Formula  Space group  Functional  Remark  E_mix (ref. SrTaIr and BaTaIr, both P4/nmm) [meV per atom]
BaIr4Sr3Ta4  I4mm  r2SCAN-L  doubtful: it includes the strain energy of another functional's geometry  2.878